Sc2S3 (Fddd) / G0W0 with the Wannier-Mott model (from r2SCAN) (remark: with the binding by the Wannier-Mott model) / calculated optical energy gap from BSE on top of G0W0: 2.44 eV / lowest G₀W₀-BSE excitation energy at Q = 0: 2.47 eV; vs observed: band gap 2.8 eV
Ag2CdGeSeTe3 (No. 8) / a search for surface states (r2SCAN+rVV10) (remark: may differ on a face or cut of like energy; a learned potential puts a cut that couldn't be used 0.07 J/m² lower; a narrow gap among heavy atoms, without spin-orbit coupling) / calculated surface electronic gap from a semilocal exchange-correlation functional: 0.23 eV